First-principles data

La3NTe3 [C2/m], P substituting for Te (next to 5 La and 1 Te), 8.33% P by HSE → a-axis lattice constant 8.646 Å, unit-cell parameter b 13.11 Å, lattice parameter c 7.881 Å, ⟨d$_{NN}$⟩ (dopant site, 6-fold coordination) 3.105 Å, ΔV$_{atom}$/V$_{atom}$ -1.836 %
BaTa$_2$As$_2$O$_{11}$ [R$\bar{3}$m], Nb dopant on a Ta site (NbTa), 12.5% Nb substitution by HSE → a-axis lattice constant 5.451 Å, lattice parameter c 29.16 Å, ⟨d$_{NN}$⟩ (dopant site, 6-fold coordination) 1.968 Å, ΔV$_{atom}$/V$_{atom}$ -0.038 %
In$_3$Al$_3$PAs$_5$ [Pm], Mg dopant on an Al site (MgAl) (next to 3 As and 1 P), substituted fraction x = 1/6 by r²SCAN → a-axis lattice constant 7.226 Å, unit-cell parameter b 4.112 Å, lattice parameter c 10.24 Å, ⟨d$_{NN}$⟩ (dopant site, 4-fold coordination) 2.576 Å, ΔV$_{atom}$/V$_{atom}$ 1.087 %
intermetallic Mn$_5$FeCo$_6$ [Cmmm] by r²SCAN → a-axis lattice constant 4.019 Å, unit-cell parameter b 12.05 Å, lattice parameter c 5.678 Å, ρ$_{calc}$ 8.261 g/cm^3, average nearest-neighbor distance 2.451 Å, minimum distance between any two atoms 2.444 Å
3R-GaSe, Ag dopant on a Ga site (AgGa) (site 1 of 2), substituted fraction x = 1/14 by r2SCAN+D3(BJ) → a-axis lattice constant 3.803 Å, lattice parameter c 23.54 Å, ⟨d$_{NN}$⟩ (dopant site, 4-fold coordination) 2.553 Å, ΔV$_{atom}$/V$_{atom}$ 0.187 %
Sc2InAl3N6 [Pmm2], Zn substituting for Al (site 3 of 3), 1 in 12 by HSE → a-axis lattice constant 3.029 Å, unit-cell parameter b 4.386 Å, lattice parameter c 9.109 Å, ⟨d$_{NN}$⟩ (dopant site, 6-fold coordination) 2.159 Å, ΔV$_{atom}$/V$_{atom}$ 0.720 %
gamma-CuMoO$_4$, F dopant on an O site (FO) (site 6 of 12), substituted fraction x = 1/24 by r²SCAN → a-axis lattice constant 6.317 Å, unit-cell parameter b 8.007 Å, lattice parameter c 9.708 Å, average distance from the dopant site to its nearest neighbor 1.915 Å, ΔV$_{atom}$/V$_{atom}$ 0.331 %
double perovskite Ba2MgUO6, fluorine replacing oxygen (F_O), 1-in-18 replacement by GGA-PBEsol → a-axis lattice constant 8.359 Å, ⟨d$_{NN}$⟩ (dopant site, 2-fold coordination) 2.187 Å, ΔV$_{atom}$/V$_{atom}$ 0.712 %